DFT results

At the GGA-PBEsol level, a neutral Mg-on-As antisite in MgPd2As [Pnma] (32-atom cell) shows a density of states within about 0.4 eV of the Fermi energy of 0.340 states/eV per atom.